compound	symmetry	case	functional	result
tetragonal PbTiO3	P4mm	-2.4% biaxial strain in the (001) plane, other dimensions held	PET-MAD-S 1.6 (machine-learned potential)	strain energy per atom 15.68 meV per atom; mean in-plane stress σ_∥ (positive = tensile) -8.531 GPa
2H-SiC	P63mc	-1.2% uniaxial strain along [0001]	Vashishta (force field)	strain energy per atom 1.341 meV per atom; uniaxial stress (tension positive) -3.472 GPa
clausthalite (lead monoselenide)	-	-2.4% biaxial strain in the (001) plane	PET-MAD-S 1.6 (machine-learned potential)	strain energy per atom 14.20 meV per atom; mean in-plane stress σ_∥ (positive = tensile) -3.450 GPa
hcp Hf	P63/mmc	+2% biaxial strain in the (0001) plane, other dimensions held	PET-OMat-S (machine-learned potential)	strain energy per atom 12.93 meV per atom; mean in-plane stress σ_∥ (positive = tensile) 4.456 GPa
C	Fd-3m	-1.6% biaxial strain in the (001) plane	LCBOP (force field)	strain energy per atom 10.69 meV per atom; mean in-plane stress σ_∥ (positive = tensile) -19.14 GPa
half-Heusler ScNiSb	F-43m	+2.4% uniaxial strain along [001]	PET-OMat-S+D3(BJ) (machine-learned potential)	strain energy per atom 6.082 meV per atom; uniaxial stress (tension positive) 4.356 GPa
BaCu2S2	I4/mmm	-3% biaxial strain in the (001) plane	PET-MAD-S 1.6 (machine-learned potential)	strain energy per atom 15.54 meV per atom; mean in-plane stress σ_∥ (positive = tensile) -4.713 GPa
magnesite (MgCO3)	R-3c	-0.5% biaxial strain in the (0001) plane	PET-MAD-S 1.6+D3(BJ) (machine-learned potential)	strain energy per atom 0.446 meV per atom; mean in-plane stress σ_∥ (positive = tensile) -1.551 GPa
Ge2Si	I41/amd	+2% biaxial strain in the (001) plane	DFT (PBE)	strain energy per atom 7.272 meV per atom; mean in-plane stress σ_∥ (positive = tensile) 2.486 GPa
zinc-blende aluminum monophosphide	F4̄3m	-1% uniaxial strain along [111]	RPBE	strain energy per atom 0.980 meV per atom; uniaxial stress (tension positive) -1.485 GPa
Ti₂InC MAX phase	-	+2% biaxial strain in the (0001) plane, other dimensions held	PET-OMat-S (machine-learned potential)	strain energy per atom 12.05 meV per atom; mean in-plane stress σ_∥ (positive = tensile) 6.083 GPa
potassium tantalum oxide	Pm3̄m	-2.4% biaxial strain in the (001) plane	r2SCAN meta-GGA	strain energy per atom 26.41 meV per atom; mean in-plane stress σ_∥ (positive = tensile) -14.26 GPa
InAlN₂	P3m1	-3.6% biaxial strain in the (10-10) plane	CHGNet 0.3.0 (machine-learned potential)	strain energy per atom 25.76 meV per atom; mean in-plane stress σ_∥ (positive = tensile) -8.262 GPa
MgZnO₂	R3̄m	+3% biaxial strain in the (0001) plane	DFT-LDA	strain energy per atom 18.32 meV per atom; mean in-plane stress σ_∥ (positive = tensile) 10.46 GPa
body-centered cubic elemental tantalum	-	+1% biaxial strain in the (001) plane	PET-MAD-S 1.6 (machine-learned potential)	strain energy per atom 1.370 meV per atom; mean in-plane stress σ_∥ (positive = tensile) 1.161 GPa
B1 calcia	-	+3.6% biaxial strain in the (001) plane	PET-MAD-S 1.6 (machine-learned potential)	strain energy per atom 23.57 meV per atom; mean in-plane stress σ_∥ (positive = tensile) 6.930 GPa